First-principles data

[HSE06+D3(BJ)] monoclinic HfZrSe₂Te₂ [Cm, #8], biaxially strained by -3% in the (100) plane: density of states within about 0.2 eV of the Fermi energy = 0.160 states/eV per atom, elastic strain energy = 15.51 meV/atom, mean in-plane normal stress in the tension-positive convention = -3.431 GPa
[DFT-PBEsol] orthorhombic zirconium molybdenum nitride Zr₃MoN₄ [Pmm2, #25]: heat of formation = -1.49 eV atom⁻¹
[DFT-PBEsol] CsGeSbBr6 [P312]: lowest zone-centre optic mode frequency (negative when imaginary) = 13.96 cm^-1, mean electronic dielectric constant ε_∞ = 3.949, direction-averaged n(0) = 1.987, Δn (n_e − n_o) = -0.314
[DFT-r2SCAN] tetragonal intermetallic BaAu₅Zn [I4̄m2, #119] (remark: doubtful): density of states within about 0.2 eV of the Fermi energy = 0.347 states/eV per atom